{"compound": "Sr2Pd4Zn5", "space_group": "Fmmm", "system": "Mg substituting for Zn (site 3 of 3), 1 in 15", "method": "HSE", "substitution energy E_sub [eV]": 0.23}
{"compound": "Mg4Sc5Au", "space_group": "P4/mmm", "system": "Ag(Mg) center (8-fold site), 1 in 16", "method": "PET-OMat-S (machine-learned potential)", "substitution energy E_sub [eV]": -0.37}
{"compound": "Au3Ag7In2", "space_group": "P2/m", "system": "Zn(In) center, 1 in 4", "method": "GGA-PBEsol", "substitution energy E_sub [eV]": 0.31}
{"compound": "C15 TaV2", "space_group": "Fd-3m", "system": "Pb(Ta) center, 1 in 8", "method": "HSE", "remark": "doubtful: it includes the strain energy of another functional's geometry", "substitution energy E_sub [eV]": 1.21}
{"compound": "Ba2Ag2SeTeF2", "space_group": "P4mm", "system": "Bi substituting for Se, 1 in 4", "method": "r²SCAN", "substitution energy E_sub [eV]": 2.43}
{"compound": "Ca3Pt2Ga9", "space_group": "C2/m", "system": "Ta(Ca) center (16-fold site), 1 in 6", "method": "N12", "remark": "doubtful: it includes the strain energy of another functional's geometry", "substitution energy E_sub [eV]": 2.26}
{"compound": "FePt3", "space_group": "P4/mmm", "system": "Si(Pt) center (site 2 of 2), 1 in 24", "method": "SevenNet-0 (machine-learned potential)", "substitution energy E_sub [eV]": -1.26}
{"compound": "MAX-phase Ti2GaN", "system": "In(Ti) center, 1 in 16", "method": "GGA-PBEsol", "substitution energy E_sub [eV]": 3.98}
{"compound": "alpha-GeTe", "space_group": "R3m", "system": "Na substituting for Ge, 1 in 16", "method": "HSE", "remark": "doubtful: it includes the strain energy of another functional's geometry", "substitution energy E_sub [eV]": -1.27}
{"compound": "ordered Hf0.75Zr0.25O2", "space_group": "Pm", "system": "P(O) center (site 2 of 8), 1 in 16", "method": "BEEF-vdW", "remark": "doubtful: it includes the strain energy of another functional's geometry", "substitution energy E_sub [eV]": 7.81}
{"compound": "Ag3NO3Se", "space_group": "R3c", "system": "Bi(Se) center, 1 in 4", "method": "MACE-MPA-0 (machine-learned potential)", "substitution energy E_sub [eV]": 0.54}
{"compound": "CdI2-type SnSe2", "system": "Ca(Sn) center, 1 in 9", "method": "MACE-MPA-0+D3(BJ) (machine-learned potential)", "substitution energy E_sub [eV]": -1.55}
{"compound": "PtNiSi", "space_group": "P4/nmm", "system": "In substituting for Si, 1 in 8", "method": "optB88-vdW", "remark": "doubtful: it includes the strain energy of another functional's geometry", "substitution energy E_sub [eV]": 1.39}
{"compound": "Mg4Ag3In", "space_group": "P4/mmm", "system": "Tl(In) center, 1 in 4", "method": "r²SCAN", "substitution energy E_sub [eV]": 0.25}
{"compound": "In4Ga3P6As", "space_group": "R3m", "system": "Ge(Ga) center (site 1 of 3), 1 in 9", "method": "r²SCAN", "remark": "doubtful", "substitution energy E_sub [eV]": 1.52}
{"compound": "PtPdNi6", "space_group": "P4/mmm", "system": "In(Pd) center, 1 in 4", "method": "r2SCAN+rVV10", "remark": "doubtful: it includes the strain energy of another functional's geometry", "substitution energy E_sub [eV]": -0.18}